Computed values

Crystal & System & Theory & Remark & Result \\
\hline
clean (110) surface of InP following HF adsorption to a coverage of 4.1 molecules/nm² & 1.47 nm² cell & r²SCAN+rVV10 & a rebuilt layer, which a real surface needn't reach; from a provisional projection & mean F-In ICOHP (added F bonded to 1 In) -4.97 eV; mean F-In bond order ICOBI (added F bonded to 1 In) 0.56 \\
fluorinated bixbyite In₂O₃(111) with 3.4 bridging F/nm², after substituting 2 F for each of 1.1 O/nm² & 1.78 nm² cell & r²SCAN+rVV10 & from a provisional projection & mean F-In ICOHP (added F bonded to 2 In) -3.30 eV; mean F-In bond order ICOBI (added F bonded to 2 In) 0.31 \\